First-principles data

With LDA, we obtain for HfTi$_{3}$N$_{4}$Br$_{4}$ [Pm, No. 6] (remark: doubtful: it includes the strain energy of another functional's geometry) an alloy formation enthalpy from the R$\bar{3}$m parent compounds TiNBr and HfNBr of 13.31 meV atom⁻¹.